formula	space group	functional	remark	result
Ag4GeSe2S2	P-421m	SevenNet-0 (machine-learned potential)	-	wavenumber of the lowest-lying optical phonon at the Brillouin zone centre (negative if imaginary) -38.06 cm-1
Nb2S3Se	P-6m2	GFN1-xTB (tight binding)	without LO-TO splitting	highest optical phonon frequency at Γ 354 cm-1
SiPdGe	P4/nmm	DFT-LDA	-	N(E) within ~0.2 eV of E_F 0.462 states/eV per atom
AlGaAs2	Cm	DFT (PBE)	-	volume per atom 23.6 A^3/atom